Computed values

formula	space group	method	nearest neighbours (Cr–O) [Å]	nearest neighbours (Rh–O) [Å]
CrRhO4	Cmmm	r²SCAN+U	1.90	1.94